Simulation summary

Q: What does r2SCAN give for orthorhombic ordered MgSe$_{0.125}$Te$_{0.875}$ (space group Fmm2, No. 42) (-1.5% biaxial strain in the (100) plane)?
A: The reciprocal of the direction-averaged inverse hole effective mass is 0.508 mₑ, the E$_{strain}$ is 2.989 meV atom⁻¹ and the mean in-plane normal stress in the tension-positive convention is -0.967 GPa.